First-principles data

| Crystal | Space group | Case | Method | Remark | Result |
|---|---|---|---|---|---|
| Ti3Mg2O8 | P-1 | ISPIN = 1 | PBE0 | - | computed Eg^dir 5.53 eV; theoretical density 3.82 g/cm³ |
| LiSi2As3 | Cmc21 | temperature: 300 | r²SCAN+rVV10 | - | highest principal lattice thermal conductivity (LTC) at 300 K from an r2SCAN phonon BTE calculation 15.39 W/m-K; r2SCAN-BTE orientationally averaged lattice thermal conductivity at 300 K in the isotopically pure limit 14.22 W/m-K; Γ_4ph/Γ_total of heat-carrying phonons at 300 K (r2SCAN, BTE) 13.5 %; cutoff MFP giving half of the total lattice thermal conductivity at 300 K by the BTE with the r2SCAN meta-GGA 77.6 nm; phononic thermal conductivity κph parallel to the crystallographic a axis at 300 K from the BTE at the r2SCAN level 13.50 W/m-K; lattice thermal conductivity along the b axis at 300 K (BTE, r2SCAN) 13.44 W/m-K |
| B2O3 (boron oxide) | Cc | - | DFT (r2SCAN) | - | ion-clamped dielectric constant (r²SCAN) 3.02 |
| Ag8BrCl | Amm2 | - | DFT (r2SCAN) | - | plasma frequency anisotropy ωp,mid/ωp,max along the principal axes 0.89; solar absorptivity of a planar surface 41 %; visible light transmittance of a film 10 nm thick 34 %; LSPR quality factor −ε′/ε″ (λ = 633 nm) 0.00; R at 633 nm 59 %; absolute reflectance anisotropy between polarizations at 633 nm 9 points |
| ZrHf2ScC3N | R3m | spin-orbit: if heavy | Ziman's formula (on r²SCAN's electron-phonon coupling, with PBEsol's spin-orbit correction) | - | phonon-limited TCR at 300 K 0.501 % per K |
| CrNiMg30O32 | P4/mmm | - | r²SCAN+U | the magnetic order is undecided | net magnetic moment μ 0.1 μB/atom |
| HfSe5 | Pmmn | - | rev-vdW-DF2 | - | formation energy -0.7 eV atom⁻¹ |
| SnHgCu2Te4 | I-4 | - | r²SCAN+rVV10 | - | bulk modulus B0 52 GPa |